Calculated properties

[PET-OMAD-S (machine-learned potential)] TiSi (titanium monosilicide) (space group P4/mmm) (remark: doubtful: the cell is unstable against strain in DFT): incompressibility = 151 GPa